Computed values

Ir7Ti (space group No. 225), Ni_Ir (next to 10 Ir and 2 Ti), site fraction 1/28; HSE06; substitutional energy: 0.49 eV
ZrLi2K2Te4 (space group No. 5), Hf_Zr, site fraction 1/4; MACE-MPA-0 (machine-learned potential); substitutional energy: 0.07 eV
Ga8PAs7 (space group No. 146), Ge_Ga (site 2 of 4), site fraction 1/16; LDA; substitutional energy: 0.87 eV
Mn5Si3-type Ti5Si3, Lu_Ti (8-fold site), site fraction 1/20; r2SCAN; substitutional energy: 1.67 eV
AlGa2N3 (space group No. 157), Sn_Ga (site 1 of 2), site fraction 1/12; PET-OMat-S (machine-learned potential); substitutional energy: 2.15 eV
AlB2-type TiB2, Li_Ti, site fraction 1/8; HSE06; substitutional energy: 3.76 eV
InAg2Au (space group No. 123), Pb_In, site fraction 1/8; LDA (remark: doubtful: it includes the strain energy of another functional's geometry); substitutional energy: 0.84 eV
Sc2RhPd (space group P4/mmm), Li substituting for Pd, 1 in 8; PBEsol; substitutional energy: 1.68 eV
Ag3AuMg (space group No. 15), Li_Mg, site fraction 1/6; PET-MAD-S 1.6 (machine-learned potential); substitutional energy: 0.14 eV
Al3In2Sc3N8 (space group No. 10), Si_Al (site 1 of 2), site fraction 1/6; r2SCAN; substitutional energy: 2.71 eV
Cu2Ag5 (space group No. 139), Mg_Ag (site 3 of 3), site fraction 1/25; PET-OMat-S (machine-learned potential); substitutional energy: -0.73 eV
In6Ir (space group No. 123), Ag_Ir, site fraction 1/4; PBEsol (remark: doubtful); substitutional energy: 0.45 eV
Zr4O (space group No. 148), Cl_O (site 1 of 2), site fraction 1/6; vdW-DF2; substitutional energy: 5.03 eV
Al4Ni2CoTi (space group No. 123), Mg_Ti, site fraction 1/4; PET-MAD-S 1.6 (machine-learned potential); substitutional energy: 0.95 eV
Al2ZnO4 spinel (space group No. 227), S_O, site fraction 1/16; HSE06; substitutional energy: 4.79 eV
BiAg3Au4 (space group No. 51), Cd_Au (site 1 of 2), site fraction 1/16; HSE06; substitutional energy: -0.13 eV
Y2CI2, Hf_Y in a sheet, site fraction 1/14; vdW-DF2 (remark: doubtful: it includes the strain energy of another functional's geometry); substitutional energy: 0.80 eV
Bi2CaLi2Na2 (space group No. 166), Si_Bi, site fraction 1/8; rev-vdW-DF2 (remark: doubtful: it includes the strain energy of another functional's geometry); substitutional energy: 1.83 eV
Cu2LaSb2Se2O4 (space group No. 139), Au_Cu, site fraction 1/8; r2SCAN (remark: doubtful: it includes the strain energy of another functional's geometry); substitutional energy: 0.92 eV
Sn6AuCo (space group No. 148), Pt_Au, site fraction 1/4; PET-OMat-S (machine-learned potential); substitutional energy: -0.51 eV
MnLaGe (space group No. 129), Sn_Ge, site fraction 1/8; PET-OMat-S (machine-learned potential); substitutional energy: 0.55 eV
AgScGe (space group No. 187), Ga_Ge, site fraction 1/12; PBEsol; substitutional energy: 0.04 eV
Y5ZrN6 (space group C2/m), C substituting for N (site 1 of 2), 1 in 18; r2SCAN; substitutional energy: 2.72 eV
ScIn2GaN4 (space group R3m), Cd substituting for In (site 2 of 2), 1 in 8; PET-OMAD-S (machine-learned potential); substitutional energy: 1.26 eV